r2SCAN with a full core hole run on amorphous form of In2O3, O atom (neighbours In at 2.16 Å (which has 6 O), In at 2.17 Å (6 O), In at 2.29 Å (6 O), In at 2.32 Å (6 O), In at 2.53 Å (6 O)), quenched structure 5, no defects, broadening of 1 eV, energy axis shifted so the ZnO peak matches experiment (remark: such values missed their lab check; a learned potential made the glass) finished: X-ray absorption onset E_onset at the O K edge (0.25 Mb criterion) = 531.64 eV, centroid energy of the O K-edge absorption spectrum between 528 and 548 eV = 538.26 eV, energy of the 1st of 2 peaks in the oxygen K-edge X-ray absorption spectrum = 533.6 eV, photon energy of O K-edge absorption peak 2 of 2 = 538.9 eV
r2SCAN with a full core hole run on amorphous oxide of In and Ga in the atomic ratio 1:2, hydroxyl's O at interstitial H (charge +1) (remark: such values missed their lab check; a learned potential made the glass; some sites aren't minima in HSE06; some sites include a lasting rearrangement of the glass) finished: O K-edge XAS onset energy averaged over 32 sites (at a cross section of 0.25 Mb, broadened by 1 eV, aligned to the experimental ZnO peak) = 533.73 eV, photon energy at which the O K-edge absorption cross-section rises to 0.25 Mb (lowest of 32 sites, 1 eV broadening, calibrated on the experimental ZnO peak) = 533.07 eV, O K-edge XANES onset energy (maximum across 32 sites, 0.25 Mb cross-section criterion, 1 eV broadening, energy scale aligned with the measured ZnO peak) = 534.59 eV, O K-edge NEXAFS onset scatter (1σ, N = 32 sites) = 0.42 eV, mean O K-edge NEXAFS onset of the 7 sites having 2 Ga as bonded neighbours (threshold of 0.25 Mb, spectra broadened by 1 eV and calibrated to the experimental peak of ZnO) = 534.20 eV, O K-edge XANES onset at 0.25 Mb (mean of the 7 sites with 2 In and 1 Ga nearest neighbours, broadened by 1 eV, energy scale aligned to the measured ZnO peak) = 533.52 eV
r2SCAN with half a core hole run on amorphous Ga-Zn oxide (Ga:Zn = 5:1), O atom (neighbours Ga at 1.81 Å (which has 4 O), Ga at 1.92 Å (5 O), Zn at 2.02 Å (4 O)), defect-free, quenched sample 5, 1 eV broadening, energy scale calibrated to ZnO's measured peak (remark: such values missed their lab check; a learned potential made the glass) finished: X-ray absorption onset E_onset at the O K edge (0.25 Mb criterion) = 532.16 eV, centroid energy of the O K-edge absorption spectrum between 528 and 548 eV = 539.28 eV, energy of the 1st of 2 peaks in the oxygen K-edge X-ray absorption spectrum = 534.7 eV, photon energy of O K-edge absorption peak 2 of 2 = 540.2 eV
LAK with a full core hole on r2SCAN geometries run on low-density a-InGaZnO4 (ρ = 5.53 g/cm³), O atom (neighbours Ga at 1.84 Å (which has 4 O), Zn at 1.96 Å (4 O), In at 2.16 Å (5 O), Zn at 2.18 Å (5 O)), quenched structure 6, no defects, broadening of 1 eV, energy axis shifted so the ZnO peak matches experiment (remark: such values missed their lab check; a learned potential made the glass) finished: X-ray absorption onset E_onset at the O K edge (0.25 Mb criterion) = 532.46 eV, centroid energy of the O K-edge absorption spectrum between 528 and 548 eV = 538.61 eV, energy of the 1st of 2 peaks in the oxygen K-edge X-ray absorption spectrum = 535.0 eV, photon energy of O K-edge absorption peak 2 of 2 = 543.1 eV
r2SCAN with a full core hole run on amorphous In-Ga-Zn-O (In:Ga:Zn = 3:1:2), O atom (neighbours Ga at 1.89 Å (which has 4 O), Zn at 1.95 Å (4 O), Ga at 1.95 Å (5 O); 2.87 Å from the defect) at an O vacancy (charge +2; the missing O was bonded to 1 In, 1 Ga and 2 Zn; nearest metals Zn at 2.6 Å, Zn at 2.9 Å, Ga at 3.1 Å, In at 3.1 Å and In at 3.4 Å), broadening width 1 eV, energies corrected to reproduce the experimental peak in ZnO (remark: such values missed their lab check; a learned potential made the glass; includes a lasting rearrangement of the glass) finished: X-ray absorption onset E_onset at the O K edge (0.25 Mb criterion) = 532.31 eV, centroid energy of the O K-edge absorption spectrum between 528 and 548 eV = 538.52 eV, energy of the 1st of 3 peaks in the oxygen K-edge X-ray absorption spectrum = 534.7 eV, photon energy of O K-edge absorption peak 2 of 3 = 537.8 eV, oxygen K-edge NEXAFS peak position (3rd peak out of 3) = 541.0 eV
LAK with a full core hole on r2SCAN geometries run on amorphous In-Ga-Zn oxide (In:Ga:Zn = 2:3:1), O atom (of a hydroxyl; neighbours Ga at 1.89 Å (which has 5 O), In at 2.10 Å (6 O), Zn at 2.27 Å (5 O); H at 0.990 Å; 0.99 Å from the defect) at interstitial H (charge +1; as a hydroxyl; nearest metals Ga at 2.4 Å, Ga at 2.5 Å, Ga at 2.6 Å, In at 2.8 Å and Zn at 2.8 Å), 1 eV broadening, energy scale calibrated to ZnO's measured peak (remark: such values missed their lab check; a learned potential made the glass) finished: X-ray absorption onset E_onset at the O K edge (0.25 Mb criterion) = 533.95 eV, centroid energy of the O K-edge absorption spectrum between 528 and 548 eV = 540.07 eV, energy of the 1st of 2 peaks in the oxygen K-edge X-ray absorption spectrum = 536.5 eV, photon energy of O K-edge absorption peak 2 of 2 = 539.9 eV